[DFT (PBEsol)] RuSe2 [Pnnm]: polycrystalline shear modulus in the Voigt-Reuss-Hill approximation = 88.27 GPa, Young's modulus (Voigt–Reuss–Hill average) = 221.3 GPa, Voigt-Reuss-Hill Poisson ratio ν_VRH = 0.254, isotropic aggregate VP = 5.790 km s⁻¹, polycrystalline transverse sound velocity = 3.327 km s⁻¹
[PBE+D3(BJ)] WSnS2Se2 [P-6m2]: volume per atom = 20.7 Å³ per atom
[PBE+D3(BJ)] CuBiH4 [Cmmm], at 1 GPa: computed Eg = 0.00 eV
[PBE+D3(BJ)] Ga2SeS [P-6m2]: volume per atom = 23.0 Å³ per atom
[DFT (PBEsol)] YSi2NbO8 [I-4], +1.5% biaxial strain in the (100) plane: volume per atom = 10.1 Å³ per atom
[PBEsol+D3(BJ)] Al4PAs3 [Pmm2] (remark: doubtful): directionally averaged hole effective mass (harmonic mean) = 0.283 m_e
[r2SCAN meta-GGA] rock-salt LiH: computed minimum direct band gap = 3.660 eV
[DFT (PBEsol)] PtCdS2 [P4/mmm]: computed Eg = 0.00 eV